TiWN (P3m1), -1.5% uniaxial strain along [0001] by PET-OMAD-S (machine-learned potential) => mean atomic volume 12 Å^3/atom
KLiTe2 (P63/mmc) by MACE-MPA-0 (machine-learned potential) => mean atomic volume 36 Å^3/atom